DFT results

compound & space group & case & theory & computed electronic band gap [eV] \\
\hline
trigonal ordered Sn$_{0.25}$Si$_{0.75}$ & P3m1 & with the lattice vectors of GeSi$_{3}$ & HSE & 0.00 \\